First-principles data

rhombohedral ordered YInAl<sub>1.5</sub>Ga<sub>0.5</sub>O<sub>6</sub> [R3, no. 146] / SevenNet-l3i5+D3(BJ) (machine-learned potential) / single-crystal elastic constant C44: 73.03 GPa / highest zone-center phonon frequency of the computed cell: 705.1 cm⁻¹ / energy relative to the composition-weighted average of YInGa<sub>2</sub>O<sub>6</sub> and YInAl<sub>2</sub>O<sub>6</sub> in their R3 forms: 0.880 meV/atom / Poisson's ratio (Voigt–Reuss–Hill average): 0.314 / polycrystalline longitudinal elastic wave velocity v<sub>l</sub>: 7.037 km s⁻¹ / v<sub>t</sub> (polycrystal): 3.666 km s⁻¹